First-principles data

| formula | case | functional | remark | result |
|---|---|---|---|---|
| clean W(110) | reaction Ru(tmm)(CO)3 → Ru(tmm)(CO)2* + CO* (Ru(tmm)(CO)3 = tricarbonyl(trimethylenemethane)ruthenium) at a full inhibitor layer of butanal (bound by butanal → C4H7O* + ½ H2; 4.0 per nm²), in-plane cell area 1.48 nm², pressure of the gas 10 Pa | transition-state theory on optB88-vdW//r2SCAN+rVV10 | not checked against measurements; the inhibitors move aside, over an unknown barrier; the product can fall back, so it assumes a further step that takes 1 s; with estimated vibrations | log10 of the net rate per site in s⁻¹ at 150 °C, ignoring competing reactions -13.1; log10 of the net rate per site in s⁻¹ at 250 °C, ignoring competing reactions -13.7; log10 of the net rate per site in s⁻¹ at 350 °C, ignoring competing reactions -14.2 |
| a-Si$_3$N$_4$ with 4.3 NH$_2$/nm² and 4.3 NH/nm² | reaction [C7H5O2]* + HfCl4 → Cl* + [C7H5O2]HfCl3 at a full inhibitor layer of benzoic acid (bound by PhCOOH + NH2* → C7H5O2* + NH3; 4.3 per nm²), less one molecule per cell,, in-plane cell area 1.16 nm², pressure of the gas 10 Pa | transition-state theory on optB88-vdW//r2SCAN+rVV10 | not checked against measurements; its edge-sharing tetrahedra may be unusually reactive; one patch of a glass that a learned potential made; the slab has a lower form; with estimated vibrations | log10 of the net rate per site in s⁻¹ at 150 °C, ignoring competing reactions -16.5; log10 of the net rate per site in s⁻¹ at 250 °C, ignoring competing reactions -13.7; log10 of the net rate per site in s⁻¹ at 350 °C, ignoring competing reactions -11.8 |
| clean Ru(0001) | reaction [C3H8N]* + Hf(NMe2)4 → NMe2* + [C3H8N]Hf(NMe2)3* (Hf(NMe2)4 = tetrakis(dimethylamido)hafnium) at a full inhibitor layer of trimethylamine (bound by NMe3 → C3H8N* + ½ H2; 3.2 per nm²), in-plane cell area 1.57 nm², pressure of the gas 10 Pa | transition-state theory on optB88-vdW//r2SCAN+rVV10 | not checked against measurements; from a constrained structure, not a true saddle; the product can fall back, so it assumes a further step that takes 1 s; the true top may be higher; with estimated vibrations | log10 of the net rate per site in s⁻¹ at 150 °C, ignoring competing reactions -23.9; log10 of the net rate per site in s⁻¹ at 250 °C, ignoring competing reactions -23.2; log10 of the net rate per site in s⁻¹ at 350 °C, ignoring competing reactions -22.7 |
| clean Mo(110) | reaction AlEt3 → C6H14Al* + H* (by C-H scission; AlEt3 = triethylaluminium) at a full inhibitor layer of aniline (bound by aniline → C6H6N* + ½ H2; 2.6 per nm²), in-plane cell area 1.54 nm², pressure of the gas 10 Pa | transition-state theory on optB88-vdW//r2SCAN+rVV10 | not checked against measurements; assumes that the H is carried off; other bonds change too; with estimated vibrations | log10 of the net rate per site in s⁻¹ at 150 °C, ignoring competing reactions -13.3; log10 of the net rate per site in s⁻¹ at 250 °C, ignoring competing reactions -11.3; log10 of the net rate per site in s⁻¹ at 350 °C, ignoring competing reactions -9.9 |
| Si(100)-2×1:H, with a single H on every dimer atom | reaction Si-H* + Ru(chd)(CO)3 → Si-Ru(CO)3(chd·H)* (Ru(chd)(CO)3 = tricarbonyl(1,3-cyclohexadiene)ruthenium), in-plane cell area 1.18 nm², pressure of the gas 10 Pa | transition-state theory on optB88-vdW//r2SCAN+rVV10 | r2SCAN+rVV10 missed its lab check on sticking probabilities; the product can fall back, so it assumes a further step that takes 1 s; the saddle may be that of another motion; with estimated vibrations | log10 of the net rate per site in s⁻¹ at 150 °C, ignoring competing reactions -9.9; log10 of the net rate per site in s⁻¹ at 250 °C, ignoring competing reactions -10.6; log10 of the net rate per site in s⁻¹ at 350 °C, ignoring competing reactions -11.0; log10 of the net rate per site in s⁻¹ at 450 °C, ignoring competing reactions -11.3 |
| amorphous TiO2 with 4.1 OH per nm² | reaction O-[C4H12NSi]* + MoO2Cl2 → O-MoOCl2(O[C4H12NSi])* at a full inhibitor layer of bis(dimethylamino)dimethylsilane (bound by SiMe2(NMe2)2 + H* → SiC4H12N* + C2H7N; 2.0 per nm²), less one molecule per cell,, 1.46 nm² cell, gas at 10 Pa | transition-state theory on rev-vdW-DF2//r2SCAN+rVV10 | not checked against measurements; one patch of a glass that a learned potential made; the product can fall back, so it assumes a further step that takes 1 s; with estimated vibrations | log10 of the net rate per site in s⁻¹ at 250 °C, ignoring competing reactions -5.9; log10 of the net rate per site in s⁻¹ at 400 °C, ignoring competing reactions -7.9; log10 of the net rate per site in s⁻¹ at 550 °C, ignoring competing reactions -9.1 |
| a-MoO$_3$ with 4.1 OH/nm² (Mo native oxide model) | reaction SiMe2(NMe2)2 → SiMe2(NMe2)* + NMe2* (SiMe2(NMe2)2 = bis(dimethylamino)dimethylsilane), in-plane cell area 1.46 nm², pressure of the gas 10 Pa | transition-state theory on optB88-vdW//r2SCAN+rVV10 | r2SCAN+rVV10 missed its lab check on sticking probabilities; a structure isn't fully relaxed; an electron probably moves on adsorption; one patch of a glass that a learned potential made; the adsorbed molecule is an ion; the product can fall back, so it assumes a further step that takes 1 s; with estimated vibrations | log10 of the net rate per site in s⁻¹ at 150 °C, ignoring competing reactions -2.8; log10 of the net rate per site in s⁻¹ at 250 °C, ignoring competing reactions -1.8; log10 of the net rate per site in s⁻¹ at 350 °C, ignoring competing reactions -2.3; log10 of the net rate per site in s⁻¹ at 450 °C, ignoring competing reactions -3.9 |
| pristine TiN(100) | reaction [C5H4N]* + Ru(tmm)(CO)3 → [C5H4N]Ru(tmm)(CO)2* + CO (Ru(tmm)(CO)3 = tricarbonyl(trimethylenemethane)ruthenium) at a full inhibitor layer of pyridine (bound by pyridine → C5H4N* + ½ H2; 4.5 per nm²), in-plane cell area 1.78 nm², pressure of the gas 10 Pa | transition-state theory on r2SCAN+rVV10 | not checked against measurements; from a constrained structure, not a true saddle; its electronic state is in doubt; the final products' energy is unknown; with estimated vibrations | log10 of the net rate per site in s⁻¹ at 150 °C, ignoring competing reactions -77.4; log10 of the net rate per site in s⁻¹ at 250 °C, ignoring competing reactions -63.1; log10 of the net rate per site in s⁻¹ at 350 °C, ignoring competing reactions -53.3 |
| OH-terminated amorphous HfO$_2$ (6.7 OH nm⁻²) | reaction O-H* + Ru(tmm)(CO)3 → O-Ru(CO)3(tmm·H)* (Ru(tmm)(CO)3 = tricarbonyl(trimethylenemethane)ruthenium) at a full inhibitor layer of acetic acid (bound by AcOH + OH* → C2H3O2* + H2O; 6.7 per nm²), less one molecule per cell,, in-plane cell area 1.19 nm², pressure of the gas 10 Pa | transition-state theory on optB88-vdW//r2SCAN+rVV10 | not checked against measurements; a surface atom is drawn up, over an unknown barrier; an unconfirmed saddle; one patch of a glass that a learned potential made; the product can fall back, so it assumes a further step that takes 1 s; with estimated vibrations | log10 of the net rate per site in s⁻¹ at 150 °C, ignoring competing reactions -18.7; log10 of the net rate per site in s⁻¹ at 250 °C, ignoring competing reactions -17.9; log10 of the net rate per site in s⁻¹ at 350 °C, ignoring competing reactions -17.4 |
| bare Cu(111) | reaction [C2H3O2]* + HfCp(NMe2)3 → NMe2* + [C2H3O2]Hf(C5H5)(NMe2)2* (HfCp(NMe2)3 = (cyclopentadienyl)tris(dimethylamido)hafnium) at a full inhibitor layer of acetic acid (bound by AcOH → C2H3O2* + ½ H2; 6.7 per nm²), less one molecule per cell,, 1.48 nm² cell, gas at 10 Pa | transition-state theory on optB88-vdW//r2SCAN+rVV10 | not checked against measurements; an unconfirmed saddle; other bonds change too; the product can fall back, so it assumes a further step that takes 1 s; with estimated vibrations | log10 of the net rate per site in s⁻¹ at 150 °C, ignoring competing reactions -11.6; log10 of the net rate per site in s⁻¹ at 250 °C, ignoring competing reactions -10.6; log10 of the net rate per site in s⁻¹ at 350 °C, ignoring competing reactions -11.2 |
| amorphous Al2O3 with 7.2 OH per nm² | reaction [C4H12NSi]* + Mo(CO)6 → [C4H12NSi]Mo(CO)5* + CO at a full inhibitor layer of bis(dimethylamino)dimethylsilane (bound by SiMe2(NMe2)2 + H* → SiC4H12N* + C2H7N; 1.8 per nm²), less one molecule per cell,, 1.11 nm² cell, gas at 10 Pa | transition-state theory on r2SCAN+rVV10 | not checked against measurements; one patch of a glass that a learned potential made; the slab has a lower form; with estimated vibrations | log10 of the net rate per site in s⁻¹ at 150 °C, ignoring competing reactions -11.0; log10 of the net rate per site in s⁻¹ at 250 °C, ignoring competing reactions -9.0; log10 of the net rate per site in s⁻¹ at 350 °C, ignoring competing reactions -7.6 |
| clean Co(0001) | reaction Ru(EtCp)2 → Ru(EtCp)* + EtCp* (Ru(EtCp)2 = bis(ethylcyclopentadienyl)ruthenium) at a full inhibitor layer of (dimethylamino)trimethylsilane (bound by SiMe3(NMe2) → SiC5H14N* + ½ H2; 2.0 per nm²), less one molecule per cell,, in-plane cell area 1.47 nm², pressure of the gas 10 Pa | transition-state theory on rev-vdW-DF2//r2SCAN+rVV10 | not checked against measurements; from a constrained structure, not a true saddle; the product can fall back, so it assumes a further step that takes 1 s; with estimated vibrations | log10 of the net rate per site in s⁻¹ at 150 °C, ignoring competing reactions -0.1; log10 of the net rate per site in s⁻¹ at 250 °C, ignoring competing reactions -0.3; log10 of the net rate per site in s⁻¹ at 350 °C, ignoring competing reactions -0.8 |